Calculated properties

Within vdW-DF-cx, Mo2Nb2CN3 (Pmm2, #25) is found to have a volume of 10.4 Å3/atom.
Within PET-OMAD-S (machine-learned potential), AgAuHgSiSeTe3 (P1, #1) is found to have a volume of 28.5 Å3/atom.
RuPtAgAl (F-43m, #216) was studied in SCAN, where its density of states within about 0.2 eV of the Fermi energy equals 0.890 states/eV per atom and its average Fermi velocity equals 3.737 10⁵ m/s.
MnIr2Ga (P4/mmm, #123) was studied in BLYP, where its net magnetic moment μ equals 1.00 μ_B/atom.